{"formula": "SbVBi2I2", "sg": "P-6m2", "xc": "LAK", "DOS near E_F (about ±0.2 eV) [states/eV per atom]": 0.487, "spin polarisation in the vicinity of the Fermi level [%]": -24.77, "largest atomic spin magnetic moment [μ_B]": 2.509}
{"formula": "Ca2PdO2Cl2", "sg": "I4/mmm", "xc": "PBE", "remark": "doubtful", "DOS near E_F (about ±0.2 eV) [states/eV per atom]": 0.267}
{"formula": "AgCuCoSn", "sg": "F-43m", "case": "on the lattice of AgCuAuSn", "xc": "LDA", "DOS near E_F (about ±0.2 eV) [states/eV per atom]": 0.812, "mean carrier speed at the Fermi energy [10⁵ m/s]": 3.911, "spin polarisation in the vicinity of the Fermi level [%]": -36.79, "largest atomic spin magnetic moment [μ_B]": 0.759}
{"formula": "PtTe", "sg": "P63/mmc", "xc": "PBEsol", "DOS near E_F (about ±0.2 eV) [states/eV per atom]": 0.558, "mean carrier speed at the Fermi energy [10⁵ m/s]": 6.543}
{"formula": "Ga2Al2N3P", "sg": "P3m1", "xc": "PBE", "DOS near E_F (about ±0.2 eV) [states/eV per atom]": 0.052}
{"formula": "CrFeCo2N4", "sg": "Cm", "case": "-0.5% biaxial strain in the (001) plane", "xc": "LDA", "DOS near E_F (about ±0.2 eV) [states/eV per atom]": 0.719}
{"formula": "W2Nb", "sg": "I4/mmm", "xc": "PBE", "DOS near E_F (about ±0.2 eV) [states/eV per atom]": 0.392, "mean carrier speed at the Fermi energy [10⁵ m/s]": 8.378}
{"formula": "cubic perovskite barium bismuthate", "xc": "RPBE", "DOS near E_F (about ±0.2 eV) [states/eV per atom]": 0.174}
{"formula": "KIn2CP", "sg": "P4mm", "xc": "PBEsol+SOC", "remark": "doubtful", "DOS near E_F (about ±0.2 eV) [states/eV per atom]": 0.175}
{"formula": "IrAl3", "sg": "Pmm2", "xc": "BLYP", "DOS near E_F (about ±0.2 eV) [states/eV per atom]": 0.303, "mean carrier speed at the Fermi energy [10⁵ m/s]": 4.771}
{"formula": "Pt3Cd3Pb2", "sg": "Pmm2", "xc": "PBE", "remark": "doubtful", "DOS near E_F (about ±0.2 eV) [states/eV per atom]": 0.359}
{"formula": "PtMoSe3Te", "sg": "P3m1", "xc": "LDA", "DOS near E_F (about ±0.2 eV) [states/eV per atom]": 0.561}
{"formula": "ordered SnSe0.5Te1.5", "case": "nanosheet, on the lattice of W2SeTe3", "xc": "PBEsol", "DOS near E_F (about ±0.2 eV) [states/eV per atom]": 0.618}
{"formula": "SnSi2Ge3", "sg": "P3m1", "case": "-2% uniaxial strain along [0001]", "xc": "PBEsol", "DOS near E_F (about ±0.2 eV) [states/eV per atom]": 0.048, "energy relative to the unstrained structure [meV/atom]": 4.138, "uniaxial stress σ (positive in tension) [GPa]": -2.768}
{"formula": "TiMoVN3", "sg": "Imm2", "case": "at 6 GPa", "xc": "LDA", "DOS near E_F (about ±0.2 eV) [states/eV per atom]": 0.616}
{"formula": "LaYCu2Sb4", "sg": "P4mm", "case": "-2.4% uniaxial strain along [100]", "xc": "r2SCAN", "DOS near E_F (about ±0.2 eV) [states/eV per atom]": 0.236, "energy relative to the unstrained structure [meV/atom]": 4.498, "uniaxial stress σ (positive in tension) [GPa]": -2.442}